Calculations on the reaction GeH3CH3(g) → GeH2CH3* + H* (dissociative adsorption) at the two atoms of one dimer (bare Si and bare Si) on otherwise H-covered Si(001)-2×1 (2.36 nm² cell) with r2SCAN+rVV10 (remark: not checked against measurements) yield a precursor-state adsorption energy before reaction (negative = bound) of -0.51 eV and a ΔE_rxn from the separated reactants to the product of -2.57 eV.